1. Zr4ZnIn in C2/m, (110) surface, 3.6 Å film: HSE06 hybrid DFT computed E_g 0.00 eV
2. Mo2VSe5Te in Cm, 2D form, layer number N = 1: HSE06+D3(BJ) computed E_g 0.68 eV
3. Cs2Sb in Pnma: HISS computed E_g 0.88 eV
4. Cu2HgGeS4 in Fmm2: GGA-PBEsol (remark: doubtful: the gap is so narrow that the bands may be crossed or inverted) computed E_g 0.03 eV [experiment: Cu2HgGeS4 (high-temperature orthorhombic, Pmn21): band gap = 1.6 eV]
5. ZrCoPt2, slab cut parallel to the (100) plane, film thickness ca. 8 Å, Miller indices {110} in the underlying tetragonal lattice, Fe substitution at the outermost Co positions: HSE06 hybrid DFT computed E_g 0.00 eV
6. La2AsSb (110) in P4/mmm, film thickness 15.7 Å: HSE06 hybrid DFT computed E_g 0.00 eV
7. Hf4Bi5Sb3 in Fmm2: HSE06 hybrid DFT computed E_g 0.00 eV
8. Ga5N2As2Sb (11-20) in R3m, film thickness 5.6 Å: HSE06 hybrid DFT computed E_g 1.09 eV